We ran r2SCAN+rVV10 on vacancy-compensated La-doped Pca2₁ HfO2, La on 6.25% of cation sites and vacancies on 1.56% of O sites (Hf30La2O63 SQS (one configuration), (001) film strained biaxially by 0%, collective polarization reversal with role reversal of polar and spacer layers) and found that its cell volume per cation at the saddle point is 34.19 Å^3 and its calculated band-gap energy (at the transition state) is 3.8 eV.